| crystal | case | functional | shortest hydrogen–carbon distance, from the molecule to an inhibitor [angstrom] | elevation of the precursor's Hf above the highest non-hydrogen atom of the undisturbed layer [angstrom] | net Bader charge of the adsorbed molecule [e] |
|---|---|---|---|---|---|
| pristine Cu(111) | tetrakis(dimethylamido)hafnium adsorbed on a full inhibitor layer of pyrrole (bound by pyrrole → C4H4N* + ½ H2; 4.0 per nm²), 1.48 nm² cell | r2SCAN+rVV10 | 2.63 | 2.5 | 0.07 |